Simulation summary

| Compound | Case | Theory | Remark | Oxygen-17 quadrupolar coupling C_Q [MHz] |
|---|---|---|---|---|
| amorphous InGaZnO4 | O atom (bonded to 1 Ga and 2 Zn; 2.55 Å from the defect) at an O vacancy holding two H (charge 0; as two H on metals; the missing O was bonded to 2 In, 1 Ga and 1 Zn; nearest metals In at 2.1 Å, Zn at 2.2 Å, Ga at 2.3 Å, In at 2.6 Å and Zn at 3.0 Å) | LAK on r2SCAN geometries | such values missed their lab check; a learned potential made the glass | 5.29 |